r2SCAN+rVV10 predicts that the ligand transfer F* + Al(C2H5)3 → C2H5* + AlF(C2H5)2, which hands C2H5 to a top Ga atom (originally bonded to 3 F and 2 O) on fluorinated β-Ga2O3(010), with 11.6 F per nm² (1.37 nm² cell) (remark: this method missed its lab check on barriers; a more strongly bound state lies off this path; the saddle may be that of another motion; the surface is metastable, as it has a lower form) has an overall barrier (largest rise from any state to a later one, desorption included) of 1.95 eV.

r²SCAN gives the interstitial H-H pair in cubic molybdenum in Im-3m (pair at 3.14 Å in a cell of 108 lattice sites, no bridging host atoms, 4 Mo in the first shell of each H) a change in the relaxation volume on pairing of 0.0 Å³, a largest displacement of a host atom of 0.08 Å, a Bader charge of H of -0.53 e and a shortest H-Mo distance of 1.84 Å.

LC-ωPBE-D3(BJ)/SMD//B3LYP-D4 gives Si–Si bond rupture on H₂O attack in aqueous medium (silicon represented by the cluster Si(SiH3)F2–SiH3) (+2 explicit H2O, pure H2O, associative) (remark: this method missed its lab check) a Gibbs energy barrier at 25 °C (largest rise from the reactants or any minimum reached first) of 109.5 kJ/mol and a log10 of the Eyring rate per bond in s⁻¹ (25 °C, in pure water) of -6.4.

rev-vdW-DF2 predicts that the dissociation of adsorbed HCOOH into adsorbed COOH and H on Rh(211) with 1.7 preadsorbed Cp ligands per nm² (simulation cell of 1.78 nm² in the surface plane) (remark: this method missed its lab check on clean surfaces' barriers; the barrier may be too high, as the path starts above the reactants' lowest state; the layer rearranges into a higher form than its reference, and a lower one may exist; the search may have missed a lower arrangement of the layer; the saddle is mainly another motion than the bond's breaking; the clean surface's cell may differ in width) has an energy of the transition state less that on the clean surface, both relative to the gas of 0.29 eV.

ωB97M-V//ωB97X-D3(BJ) predicts that the reaction of HfCl4 with HBr to form HfBrCl3 and HCl in the gas phase has a Eckart tunneling factor at the highest transition state (100 °C) of 1.1, a Eckart tunneling factor at the highest transition state (200 °C) of 1.1, a Eckart tunneling factor at the highest transition state (300 °C) of 1 and a Eckart tunneling factor at the highest transition state (400 °C) of 1.

harmonic transition-state theory on RPBE//rev-vdW-DF2 gives the reaction (CH3)2NNH2* → CH3N(CH2)NH2* + H* on Ru(0001) precovered with 3.1 Me-amd per nm² (1.59 nm² cell, Me-amd: N,N'-dimethylacetamidinate) (remark: any barrier to entering the layer is left out; may be too fast, as any rise to the separated fragments isn't counted) a log10 of the reaction probability per collision from the gas (300 °C, if the layer doesn't block it) of -25.7.

HSE06 on r2SCAN geometries gives an O atom (bonded to 2 In and 1 Zn; 2.70 Å from the defect) at an O vacancy holding two H (charge 0; as two H on metals; the missing O was bonded to 2 In and 2 Zn; nearest metals Zn at 2.0 Å, In at 2.1 Å, Zn at 2.5 Å, In at 2.7 Å and In at 3.4 Å) in amorphous In-Zn oxide (In:Zn = 1:1) (remark: such values missed their lab check; a learned potential made the glass; the structure isn't a minimum in HSE06) a quadrupole coupling C_Q of ¹⁷O of 4.12 MHz.

r²SCAN predicts that an O atom (bonded to 2 In and 1 Ga; 3.68 Å from the defect) at an O vacancy holding one H (charge -1; as H on metal; the missing O was bonded to 2 In, 1 Ga and 1 Zn; nearest metals Zn at 2.0 Å, In at 2.2 Å, In at 2.3 Å, Ga at 2.5 Å and Ga at 3.3 Å) in amorphous phase of In-Ga-Zn-O with 4:1:1 cation stoichiometry (remark: such values missed their lab check; a learned potential made the glass; it may ionize in a larger cell; metals trap two of the electrons, and in HSE06 such forms are almost never as stable as charge +1) has a quadrupole coupling C_Q of ¹⁷O of 4.53 MHz and a field-gradient asymmetry η of 0.41.

r2SCAN-D4/SMD//B3LYP-D4 gives the aqueous reaction of water with the GeO2 model cluster Ge(OH)3-OGe(OH)3 that breaks the Ge–O bond (1 extra explicit H2O, pure water, associative mechanism) (remark: this method missed its lab check) a Gibbs energy of the reactant complex relative to the separated reactants (25 °C) of 3.1 kJ/mol, a Gibbs energy of the intermediate relative to the separated reactants (adduct, 25 °C) of 23.0 kJ/mol, a Gibbs energy of the second transition state relative to the separated reactants (Ge-O breaks and 2 H transfers, 25 °C) of 54.6 kJ/mol and a Gibbs energy of the product complex relative to the separated reactants (25 °C) of 10.6 kJ/mol.

PBEsol ΔSCF on r2SCAN+rVV10 geometries gives a C atom (in C3H9Si; bonded to 3 H and Si, and to Y of the surface) of reacted SiMe3Cl (split into C3H9Si (on O and Y) and Cl (on Y)) on bixbyite Y2O3 exposing an adsorbate-free (111) plane (coverage = 0.52/nm2) (remark: its lab check passed, but had no case like this; other products may be lower) a core-level C 1s binding energy (from the vacuum level of the adsorbate-free surface, calibrated to one measured line) of 289.61 eV.

LDA gives m-Hf0.5Zr0.5O2 (space group P21/c) with substitutional Sc at 3.12% of cation sites and H at 1.56% of anion sites (fully relaxed, single Zr16Hf15ScO63H SQS) (remark: not checked against measurements) a calculated band gap (counting any defect levels) of 3.75 eV.

r2SCAN+rVV10//rev-vdW-DF2 predicts that the reaction Mo(C6H6)2(NH3)* → Mo(C6H6)2* + NH3* on Mo/N-terminated β-Mo2N(001) (remark: this method puts whole depositions too far uphill; an adsorbate's ring lies on the surface, and has nearly left its metal; an adsorbed state has a lower form, perhaps behind a barrier; the program warned about an electronic state) has a reaction energy (each species adsorbed separately) of 2.44 eV.